Calculated properties

RPBE//rev-vdW-DF2 gives the reaction CH3CH2C(O)CCHCHCH* → CH3CH2C(O)CCHCHC* + H* on Co(0001) (remark: not checked against measurements) a reaction energy with each species adsorbed separately of -0.06 eV. rev-vdW-DF2 predicts that the reaction RuF5* → RuF4* + F* on Ru/Si-terminated CsCl-type RuSi(110) (remark: this method puts whole depositions too far uphill) has a reaction energy with each species adsorbed separately of -0.75 eV. rev-vdW-DF2//r²SCAN+rVV10 predicts that the reaction O-H* + Hf(MeCp)2Me2 → O-Hf(MeCp)Me2* + MeCpH (Hf(MeCp)2Me2 = dimethylbis(methylcyclopentadienyl)hafnium) at a full inhibitor layer of butanethiol (bound by BuSH + OH* → C4H9S* + H2O; 3.3 per nm²) on amorphous HfO2 with 6.7 OH per nm² (1.19 nm² cell) (remark: not checked against measurements; a surface atom is drawn up, over an unknown barrier; one patch of a glass that a learned potential made) has a ΔE, separated reactants → adsorbed products of 1.83 eV. optB88-vdW//rev-vdW-DF2 gives the dissociation of adsorbed CH2NH2 into adsorbed CHNH2 and H on the Co/Si-terminated CoSi(100) surface (remark: not checked against measurements) a reaction energy with each species adsorbed separately of 0.35 eV. optB88-vdW//rev-vdW-DF2 gives NH3* + O* → NH2* + OH* on the Si-terminated PtSi(011) surface (b < a < c) (remark: not checked against measurements; the surface itself rearranges) a reaction energy with each species adsorbed separately of -0.98 eV. optB88-vdW//rev-vdW-DF2 gives NH3(ads) → NH2(ads) + H(ads) on Mo(110) at a C6H6 precoverage of 1.7 nm⁻² (1.75 nm² cell) (remark: not checked against measurements) a reaction energy with each species adsorbed separately of -1.01 eV. r²SCAN+rVV10//rev-vdW-DF2 predicts that the reaction Ru(PhEt)* + O* → Ru* + cyclo[C(CH2CH3)(O)CHCHCHCHCH]* on Ru(0001) (PhEt: ethylbenzene) (remark: this method puts whole depositions too far uphill) has a reaction energy with each species adsorbed separately of 1.08 eV. optB88-vdW//rev-vdW-DF2 predicts that the reaction Zn(Me-amd)* → Zn* + Me-amd* on Rh(111) (Me-amd: N,N'-dimethylacetamidinate) (remark: this method puts whole depositions too far uphill) has a reaction energy with each species adsorbed separately of -0.26 eV. rev-vdW-DF2//r²SCAN+rVV10 predicts that the reaction C3H9OSi* + H* → C3H10OSi at a full inhibitor layer of (dimethylamino)trimethylsilane (bound by SiMe3(NMe2) + H* → SiC3H9* + C2H7N; 2.8 per nm²) on amorphous SiO2 with 4.1 OH per nm² (1.45 nm² cell) (remark: r2SCAN+rVV10 missed its lab check on layers' densities and losses; one patch of a glass that a learned potential made; the slab has a lower form) has a reaction energy excluding product desorption of 1.33 eV, an energy of reaction to the separated products of 1.95 eV and a gaseous product desorption energy of 0.62 eV. rev-vdW-DF2//r²SCAN+rVV10 predicts that the reaction N-H* + Si(nBu)(OH)3 → N-Si(nBu)(OH)2* + H2O (Si(nBu)(OH)3 = butyltrihydroxysilane) on amorphous Si3N4 surface with 4.3 NH2 nm⁻² and 4.3 NH nm⁻² (1.16 nm² cell) (remark: not checked against measurements; its edge-sharing tetrahedra may be unusually reactive; one patch of a glass that a learned potential made; the slab has a lower form) has a ΔE, separated reactants → adsorbed products of -0.76 eV, a ΔE_rxn (separated reactants → separated products) of -0.25 eV and a gaseous product desorption energy of 0.51 eV. r²SCAN+rVV10 predicts that the reaction Si-OH + H2 → Si-H + H2O of one molecule with one Si-OH bond in SiO2 glass with six Si atoms per OH group (represented by Si36O75H6) (at one 1.62 Å bond picked as typical, with the attacked Si bonded to 4 O, and the leaving O to 1 H and 1 Si at an angle of 116° to the bond) (remark: this method missed its lab check on reaction energies; the glass is a bond-switching model) has a reaction energy (relative to the gas-phase molecule and pristine glass, by-product in the gas phase, negative if exothermic) of 1.23 eV. HSE06-D3(BJ)//r²SCAN+rVV10 predicts that the reaction SiH2Cl* → SiH2* + Cl* (decomposition of an adsorbed fragment; the group's Cl moves to a surface Ge atom that is three or more bonds from its site, and its Si atom bonds to a surface Ge atom that is two bonds from its site) at the two atoms of one dimer (Ge-SiH2Cl and Ge-Cl) on otherwise clean germanium (001)-(2×1) surface (2.56 nm² cell) (remark: not checked against measurements) has an E_rxn to the product, at the best site located of 0.03 eV.